r2SCAN+rVV10 run on hydroxylated m-HfO₂(1̄11) with terminal and bridging OH coverages of 2.3 and 2.3 nm⁻², surface O atom (bonded to 2 Hf, and to Hf of the adsorbate; 0.6 Å below the adsorbate-free surface's top heavy atom) beside the adsorbed product of the step O-H* + O-Hf(OH)3* → (O)2Hf(OH)2* + H2O (earlier: HfCl4 binds at O-H and loses Cl as HCl, then H2O replaces the grafted group's Cl with OH, releasing HCl (three times)), adsorbate coverage of 0.76 per nm² (remark: the product may have lower forms) finished: minimum O–Hf bond length = 2.07 Å, maximum O–Hf bond length = 2.26 Å, bond length between surface O and adsorbate Hf = 1.93 Å